DFT results

LAK on r2SCAN geometries run on amorphous-phase InGaZnO₄, O atom (bonded to 2 In, 1 Ga and 1 Zn; 3.08 Å from the defect) at an O vacancy (charge 0; the missing O was bonded to 1 In, 1 Ga and 1 Zn; nearest metals In at 1.4 Å, Ga at 1.6 Å, Zn at 2.3 Å, Zn at 2.8 Å and Zn at 3.0 Å) (remark: such values missed their lab check; a learned potential made the glass) finished: C_Q(¹⁷O) = 2.76 MHz
PBEsol run on P42/nmc-phase Hf₀.₅Zr₀.₅O₂ whose cation sites are 6.25% Gd and whose O sites are 1.56% vacant, the vacancies compensating the dopant, epitaxially strained to the (111) plane of the polar phase at -1% biaxial strain, in its own lowest-energy orientation, single Hf₁₅Zr₁₅Gd₂O₆₃ SQS (remark: the same calculation in r2SCAN+rVV10 missed its lab check; the tetragonal cell is distorted, and is tetragonal only on average; functionals disagree widely) finished: mean static k value at fixed strain = 51.0, out-of-plane static permittivity at fixed strain, fourfold axis about 55° from the film normal = 52.6, lowest principal static κ at fixed strain = 24.5, intermediate principal value of the clamped static dielectric tensor = 38.8, largest eigenvalue of the static dielectric tensor at fixed strain = 89.7
r2SCAN ΔSCF on r2SCAN+rVV10 geometries run on SiO₂ (amorphous, 4.1 surface OH per nm²), N atom (in C6H20AlN3; bonded to H, 2 C and Al; donating an H bond to O) of reacted Al(NMe2)3 (turned into C6H20AlN3 (with H2 from the slab, on O)), at a coverage of 0.69/nm² (remark: its lab check passed, but had no case like this; one small patch, and a learned potential made the glass; the surface is metastable, as it has a lower form; other products may be lower) finished: N 1s XPS binding energy referred to the vacuum level of the surface before adsorption and calibrated to a single measured peak = 406.05 eV
rev-vdW-DF2//r2SCAN+rVV10 run on bare W(110), reaction Mo(C6H6)2 → Mo(C6H6)* + C6H6*, 1.13 nm² cell (remark: not checked against measurements; a structure isn't fully relaxed) finished: reaction energy to the adsorbed products, relative to the separated reactants = -4.83 eV
rev-vdW-DF2 run on single Ti-for-Ni substitution 1.7 Å under the mixed Ni–Si termination of NiSi(111), indices refer to a cell with b < a < c (remark: this method missed its lab check on pure metals) finished: substitution energy ΔE_sub (Ti source: solid Ti, Ni sink: bulk ferromagnetic Ni) = 0.87 eV, segregation energy ΔE_seg referenced to a like site 4.0 Å beneath the surface (negative values favour this site) = -0.25 eV
HISS + one-dimensional multiphonon theory with HSE06 coupling run on monoclinic hafnium(IV) oxide, B interstitial (Bᵢ), total spin moment of 0 μB in the +3 charge state and 1 μB in the +2 charge state, with a metastable structure in the +3 charge state (remark: one charge is never the lowest (negative U); from an extrapolated curve; near or past the s-wave limit, so it only shows fast capture; such values missed their lab check badly, and real capture can be far faster) finished: σn (direct multiphonon, 300 K, q = +3) = 2.9e-12 cm²
r2SCAN + Landauer transport run on O at the Σ11 (332)[1-10] symmetric tilt grain boundary in bcc Mo, interstitial, 4.3 solute atoms per nm² (remark: this method missed its lab check on pure metals' clean boundaries; may not be converged) finished: added area-specific resistance vs. the undoped boundary = 0.401 fΩ m², ASR (area-specific resistance) = 1.32 fΩ m², mean electron reflectivity = 61.3 %, area-normalised Landauer conductance, G/A = 0.4659 ×10¹⁵ S/m²
r2SCAN + Boltzmann transport with a constant mean free path run on 211 MAX phase Nb₂AlC, relaxed using the r2SCAN functional (remark: this method missed its lab check; so anisotropic that a polycrystal's value can lie far from the mean) finished: apparent Hall density at T = 295 K based on the magnitude of the average RH = 2.45 ×10²² cm⁻³, Hall mobility per nanometre of carrier mean free path (T = 295 K) = 1.91 cm²/(V s)
RPBE on rescaled r2SCAN geometries run on Ru (space group P63/mmc), Al-Al pair (Al on Ru's site), 96-site supercell, 2.79 Å apart, on lattice sites 2.71 Å apart, sharing 4 host neighbours (remark: the same calculation in r2SCAN missed its lab check on indium's pairs in Cu and Ag; the interaction reaches far, so further shells and periodic images may matter; may not be converged with the k-mesh) finished: binding energy of the complex (positive if association is favoured) = -0.054 eV
DD-PBE0 + transition-state theory with r2SCAN prefactors run on O vacancy in amorphous In–Ga–Zn–O with a cation ratio In:Ga:Zn of 1:3:2 (remark: a learned potential made the glass; not checked against measurements) finished: standard deviation over samples of Ea for defect diffusion, charge state +2, T from 100 to 400 °C = 0.24 eV
DD-RSH-CAM run on ScAl7N8 (space group Cm), La on Al's site, an ordered alloy, on the 2a site with 4 N neighbours at a mean 1.91 Å finished: La–N nearest-neighbour bond length for charge -1 = 2.29 Å, lanthanum displacement from the lattice site in the -1 charge state = 0.14 Å
binary-encounter-Bethe (BEB) theory on Hartree-Fock orbitals with an ωB97M-V threshold run on gaseous ZnH(hmds), name: (bis(trimethylsilyl)amido)hydridozinc (remark: not checked against measurements) finished: σ_ion (total, electron impact, 10 eV) = 0.248 Å², σ_ion (total, electron impact, 12 eV) = 0.796 Å², σ_ion (total, electron impact, 15 eV) = 3.11 Å², σ_ion (total, electron impact, 20 eV) = 9.70 Å², σ_ion (total, electron impact, 30 eV) = 19.0 Å², σ_ion (total, electron impact, 50 eV) = 26.6 Å²
r2SCAN+rVV10 run on Si(111) with 100% of its topmost atoms present as Si–H (one H each), band of the antisymmetric C-H stretch of CH3 bonded to C (6 modes per cell) at the reacting site after the step Si-H* + Hf(NEtMe)4 → Si-Hf(NEtMe)3* + HNEtMe, supercell cross-section 1.2 nm² (remark: the product may have lower forms) finished: average length of the stretching bonds = 1.094 Å, k∥ (Cartesian, interatomic, along the bond) = 29.7 eV/Å²
r2SCAN run on BaPdSi₃ (space group I4mm), relaxed using the r2SCAN functional finished: mean Fermi velocity vF = 7.90 ×10⁵ m/s
r2SCAN+rVV10 run on H adatom on a bare Re(0001) slab, surface coverage 0.95 /nm² finished: shortest bond from adsorbate H to surface Re = 1.94 Å
PW6B95-D3(BJ)//ωB97X-D3(BJ) run on product complex of the gas-phase reaction Hf(MeCp)2(CH3)2 + Si(OH)2(OSiH3)2 → Hf(OSi(OH)(OSiH3)2)(MeCp)(CH3)2 + MeCpH, singlet; second reactant: a molecular model of a geminal silanol; surface modeled: silica; MeCpH: 1-methylcyclopentadiene (remark: not checked against measurements) finished: enthalpy change from the free reactants at 298 K = -51.0 kJ/mol
r2SCAN+rVV10 run on perovskite SrTiO3 with 3 Ba for Sr in 4 formula units, lowest arrangement found, (111) film at 0% biaxial strain, space group Pm, pseudocubic axes a ≤ b ≤ c (remark: not checked against measurements; for one orientation of the dopants; the cell is polar, so this may be a frozen ferroelectric's response; omits the quantum motion that keeps real SrTiO3 non-polar; includes local shifts around the defects) finished: ionic dipole moment per unit volume from formal charges = 21.1 μC/cm2
LAK + Boltzmann transport with a constant relaxation time run on SrCu₄As₂ (space group R3̄m), relaxed using the r2SCAN functional (remark: the same calculation in r2SCAN missed its lab check on Hall coefficients for a constant mean free path) finished: weak-field ordinary Hall coefficient at 295 K with the magnetic field along the a axis = -9.88 ×10⁻¹⁰ m³/C, low-field ordinary RH (295 K, H ∥ c) = 16.0 ×10⁻¹⁰ m³/C, orientationally averaged weak-field ordinary Hall coefficient at 295 K = -1.25 ×10⁻¹⁰ m³/C
rev-vdW-DF2 run on reaction Rh(acac)3* → Rh(CH3C(O)CHC(CH2)O)(acac)2* + H* on Rh(111) precovered with 5.1 O per nm², 1.57 nm² cell, acac: acetylacetonate (remark: this method missed its lab check on clean surfaces' barriers) finished: Ea from the adsorbed reactant = 0.37 eV, transition-state destabilization relative to the clean surface, both energies referenced to the gas (positive = less stable) = 0.81 eV
harmonic transition-state theory on RPBE//rev-vdW-DF2 run on reaction cyclo[CH(SiI)CHCHCHCH]* → cyclo[CH(Si)CHCHCHCH]* + I* on Si-terminated hexagonal MoSi2(10-11) (remark: the surface itself rearranges) finished: log10(k_rev/s⁻¹) at 300 °C, per site at unit coverages = 4.4
HSE06//r2SCAN+rVV10 run on rearranged NH₂/NH-terminated amorphous Si₃N₄ after adsorption of 3.4 HCl/nm², 1.16 nm^2 surface supercell (remark: a rebuilt layer, which a real surface needn't reach; one patch of a glass that a learned potential made) finished: shift of the vacuum level from the unmodified surface, relative to the potential deep in the slab = 0.71 eV
r2SCAN on r2SCAN+rVV10 geometries run on Ir(111) with one fcc-bound O atom per four top-layer Ir atoms (2×2 periodicity), surface O atom (bonded to 3 Ir, and to Ti of the adsorbate; 0.1 Å above the adsorbate-free surface's top heavy atom) beside intact adsorbed TiCl4, at a coverage of 0.98/nm² finished: Q_Bader of O (ground state) = -0.97 e, atoms-in-molecules (AIM) charge on O with the core vacancy present and its charge counted = -0.71 e
transition-state theory on r2SCAN+rVV10 run on amorphous Al2O3 with 7.2 OH per nm², reaction Mo(CO)6 → Mo(CO)5* + CO at a full inhibitor layer of methanesulfonic acid (bound by MeSO3H + OH* → CH3SO3* + H2O; 3.6 per nm²), 1.11 nm² cell, gas at 10 Pa (remark: not checked against measurements; an unconfirmed saddle; one patch of a glass that a learned potential made; the slab has a lower form; with estimated vibrations) finished: log10(net TOF / s⁻¹) at 150 °C, without competing reactions = -27.8, log10(net TOF / s⁻¹) at 250 °C, without competing reactions = -22.3, log10(net TOF / s⁻¹) at 350 °C, without competing reactions = -18.6
ωB97M-V//ωB97X-D3(BJ) run on gas-phase dissociation ZnMe(iPr)⁺ → ZnMe⁺ + iPr (remark: not checked against measurements) finished: 0 K dissociation energy = 1.86 eV